Computed values

Calculations on Ni₁₂Sn₃Sb (space group P4/mmm) with r2SCAN yield a nearest-neighbour Ni–Ni distance of 2.60 Å, a dNN(Ni–Sb) of 2.60 Å and a dNN(Ni–Sn) of 2.60 Å.

Calculations on La₂PtCu₃Sn₄ (space group P4̄m2) with r2SCAN yield a dNN(Cu–Sn) of 2.55 Å, a dNN(Pt–Sn) of 2.65 Å and a dNN(La–Pt) of 3.40 Å.

With r2SCAN+rVV10, we obtain for Cs3RbRh2O6 (space group C2/m) a dNN(Rh–O) of 1.76 Å, a dNN(Rb–O) of 2.74 Å and a dNN(Cs–O) of 2.92 Å.

Calculations on La₄PdGe₂ (space group I4̄2d) with r2SCAN yield a dNN(La–Pd) of 2.96 Å and a dNN(La–Ge) of 3.05 Å.

With r2SCAN, we obtain for RhZn4Ga (space group C2/c) a nearest-neighbour Zn–Zn distance of 2.49 Å and a dNN(Rh–Ga) of 2.52 Å.

With r2SCAN, we obtain for LaNbAsO (space group P4/nmm) a dNN(La–O) of 2.37 Å and a dNN(Nb–As) of 2.68 Å.

Calculations on Sr5Bi2Te2S6 (space group P-3m1) with r2SCAN+rVV10 yield a dNN(Sr–S) of 2.99 Å and a dNN(Bi–Te) of 3.03 Å.

With r2SCAN+rVV10, we obtain for C₂H₆NI₂ (space group P1̄) a dNN(H–N) of 1.03 Å, a dNN(C–H) of 1.09 Å, a dNN(H–I) of 2.61 Å and a nearest-neighbour I–I distance of 2.82 Å.

Calculations on Mg₄TaPd₁₅ (space group P4/mmm) with r2SCAN yield a nearest-neighbour Pd–Pd distance of 2.74 Å, a dNN(Ta–Pd) of 2.74 Å and a dNN(Mg–Pd) of 2.77 Å.

With r2SCAN+rVV10, we obtain for C₄H₁₂AgCsN₂O₈S₄ (space group C2/c) a dNN(C–H) of 1.09 Å, a dNN(O–S) of 1.45 Å, a dNN(N–S) of 1.61 Å, a dNN(Ag–N) of 2.12 Å and a dNN(Cs–O) of 3.02 Å.

Calculations on Cs₃UCl₈ (space group P6₃mc) with r2SCAN+U yield a dNN(U–Cl) of 2.59 Å and a dNN(Cs–Cl) of 3.38 Å.

With r2SCAN+rVV10, we obtain for K₂CuHCl₆ (space group P2₁/c) a dNN(H–Cl) of 1.57 Å, a dNN(Cu–Cl) of 2.15 Å and a dNN(K–Cl) of 3.17 Å.

With r2SCAN+rVV10, we obtain for Na₂BaCeSe₄ (space group P2/m) a dNN(Ce–Se) of 2.81 Å, a dNN(Na–Se) of 2.97 Å and a dNN(Ba–Se) of 3.17 Å.

Calculations on Cd(VO)₂(PO₄)₂ (space group P2₁/c) with r2SCAN+U yield a dNN(P–O) of 1.52 Å, a dNN(V–O) of 1.61 Å and a dNN(Cd–O) of 2.22 Å.

Calculations on Ni3Bi2S2 (space group C2/m) with r2SCAN yield a dNN(Ni–S) of 2.17 Å and a dNN(Ni–Bi) of 2.69 Å.

With r2SCAN, we obtain for Pd₅ZnAl₂ (space group Pbam) a dNN(Pd–Zn) of 2.53 Å and a dNN(Pd–Al) of 2.59 Å.